## bare (110)-oriented In0.5Ga0.5As substrate, etch step *AsH + HCl(g) → Cl (on 1 In) + *AsH-H (HCl splitting its H-Cl bond; once the site has reacted with 1 HCl), 1.46 nm² cell
r2SCAN+rVV10 results
remark: its k-points omit Γ, so the gap may be too wide; the alloy is an ordered stand-in
E_HOMO − E_vac of the slab before reaction: -5.61 eV
pre-reaction lowest unoccupied energy level of the slab with respect to vacuum: -3.96 eV

## Si3N4 (amorphous, surface NH2: 4.3 nm⁻², surface NH: 4.3 nm⁻²), etch step (*N)2(*NH)SiF + H2O(g) → (*N)2SiF(OH)···*NH2 (H2O adding across the Si-N back bond (to *NH)), at the Si that starts bonded to F at 1.61, N at 1.70, N at 1.78 and N at 1.82 Å, 1.16 nm² cell
r2SCAN+rVV10 results
remark: one patch of a glass that a learned potential made; one site of one small amorphous model; the surface is metastable, as it has a lower form
E_HOMO − E_vac of the slab before reaction: -4.74 eV
pre-reaction lowest unoccupied energy level of the slab with respect to vacuum: -0.89 eV
transition-state shift in the cell's outward dipole moment, referenced to the surface before the step: 0.07 e Å
charge q on the reacting Si at the TS geometry by Hirshfeld partitioning: 0.54 e

## α-cristobalite SiO2(101) with a single-silanol density of 4.9 nm⁻², reaction O-Sn(OMe)3* + NH3 → O-Sn(NH2)(OMe)2* + MeOH (co-reactant's ligand exchange; following O-H* + Sn(OMe)4 → O-Sn(OMe)3* + MeOH; the grafted Sn is bonded to one O and one OH of the surface), 1.63 nm² cell
r2SCAN+rVV10 results
post-reaction HOMO level of the slab relative to E_vac (any gaseous by-product removed): -6.91 eV
slab LUMO energy relative to vacuum after the reaction step (any gaseous product removed): -2.45 eV
net change over the step in the simulation cell's out-of-plane dipole (positive outwards, initial surface to final surface, any gas-phase product removed): 0.00 e Å

## 4H-SiC(000-1) with a single hydrogen atom chemisorbed on each first-layer C atom, etch step H2O2(g) → H2O (near the surface, with no covalent bond to it) + O (on the site's neighbour Si and a further C), with the surface's Si-C parted (the first reaction of H2O2 near the C-Si back bond of (*Si)3CH), 0.98 nm² cell
r2SCAN+rVV10 results
remark: on the hexagonally stacked one of this polytype's two terraces
E_HOMO − E_vac of the slab before reaction: -4.09 eV
pre-reaction lowest unoccupied energy level of the slab with respect to vacuum: -1.16 eV
Δμz per cell (surface with adsorbed products − initial surface, z pointing out of the surface): -0.21 e Å

## Si(110) with a monolayer of H (one on each outermost Si atom), etch step (*Si)(*SiH)2Si(OCH3) + H2O(g) → (*Si)(*SiH)Si(OCH3)(OH) + *SiH2 (H2O breaking the Si-Si chain bond), 1.25 nm² cell
r2SCAN+rVV10 results
remark: its k-points omit Γ, so the gap may be too wide
E_HOMO − E_vac of the slab before reaction: -5.06 eV
pre-reaction lowest unoccupied energy level of the slab with respect to vacuum: -2.97 eV

## α-Al2O3(0001) hydroxylated to 15.3 bridging OH/nm², reaction O-H* + Cu(hfac)(vtms) → O-Cu(vtms)* + Hhfac (first ligand exchange; vtms = vinyltrimethylsilane), 1.37 nm² cell
r2SCAN+rVV10 results
E_HOMO − E_vac of the slab before the reaction step: -5.57 eV
lowest unoccupied energy level of the starting slab with respect to vacuum: -0.61 eV
post-reaction HOMO level of the slab relative to E_vac (any gaseous by-product removed): -4.91 eV
slab LUMO energy relative to vacuum after the reaction step (any gaseous product removed): -1.22 eV

## dimerized Ge(100)-(2×1) with one terminal Ge-H bond per dimer atom, etch step (*Ge)2(*GeH)Ge(OCH3) + HCl(g) → (*Ge)2GeCl(OCH3) + *GeH2 (HCl breaking the Ge-Ge dimer bond), 1.28 nm² cell
r2SCAN+rVV10 results
remark: its k-points omit Γ, so the gap may be too wide
E_HOMO − E_vac of the slab before reaction: -5.00 eV
pre-reaction lowest unoccupied energy level of the slab with respect to vacuum: -3.62 eV

## adsorbate-free Si0.5Ge0.5(100)-p(2×2) (buckled dimers), etch step (*Ge)(*Si)(*SiI)GeI → (*Ge)(*Si)GeI2 + *Si (I moving from its neighbour; once the site has reacted with 1 I2), 1.22 nm² cell
r2SCAN+rVV10 results
remark: its k-points omit Γ, so the gap may be too wide; one random arrangement of the alloy
E_HOMO − E_vac of the slab before reaction: -5.53 eV
pre-reaction lowest unoccupied energy level of the slab with respect to vacuum: -4.86 eV